Simulation summary

We ran DFT (r2SCAN) on KBaPd3Au (space group R3m) and found that its enthalpy of formation is -0.5 eV atom⁻¹. We ran BEEF-vdW on rhombohedral strontium uranate and found that its enthalpy of formation is -3.2 eV atom⁻¹. In experiments on it, the formation enthalpy is -1990.3 kJ/mol (α, 298.15 K, solution calorimetry).